Sn3SiO8 (Cmmm), Pmmm order with 50% unlike pairs / DFT-LDA (remark: doubtful: it includes the strain energy of another functional's geometry) / energy relative to the Immm ordering: -14.48 meV per atom